First-principles data

Sn3Ge5Se8 [P1]; rev-vdW-DF2; effective mass of electrons: 0.24 m0